Computed values

- Zr4CN3 (Pm-3m): PBEsol density of states within about 0.2 eV of the Fermi level 0.292 states/eV per atom
- HfW2Mo3N6 (hafnium tungsten molybdenum nitride) (P-3m1), at 6 GPa: PET-OMat-S (machine-learned potential) volume 10 Å³ per atom